{"compound": "2H-MoTe2", "method": "r²SCAN", "shear modulus [GPa]": 21, "Young modulus [GPa]": 50}
{"compound": "MnFeGe2", "space_group": "P21", "method": "r²SCAN", "shear modulus [GPa]": 51, "Young modulus [GPa]": 130}
{"compound": "Mg3GeTe4", "space_group": "R-3m", "method": "r2SCAN+rVV10", "shear modulus [GPa]": 28, "Young modulus [GPa]": 72}
{"compound": "TiCaCl6", "space_group": "R-3", "method": "r2SCAN+rVV10", "shear modulus [GPa]": 16, "Young modulus [GPa]": 39}